DFT results

optB88-vdW//rev-vdW-DF2 predicts that NH3(ads) on NH-precovered Mo(321) with a NH areal density of 14.4 × 10^14 cm⁻² (1.11 nm² cell) (remark: the same calculation in rev-vdW-DF2 missed its lab check on clean surfaces; the search may have missed a lower arrangement of the layer) has an E_ads (negative if bound) of -0.73 eV and a shift in adsorption energy vs. the clean surface (positive if weaker) of 0.46 eV.